Simulation summary

Ruddlesden-Popper Sr3Fe2O6 (space group I4/mmm), start: r²SCAN
functional: G0W0 from r²SCAN
G0W0 quasiparticle band gap (r2SCAN starting point): 2.71 eV
spin-conserving E_g^dir (G0W0/r²SCAN): 2.85 eV
CBM spin splitting (G0W0, r²SCAN starting point): 0.00 eV
spin splitting ΔE_VBM (G₀W₀/r²SCAN): 0.00 eV